DFT results

HSE predicts that ordered CGe$_{0.5}$Si$_{0.5}$ (space group P3m1) has a computed band gap of 0.0 eV.
HSE predicts that MgCd2ZnS3O (space group Pm) has a computed band gap of 1.6 eV.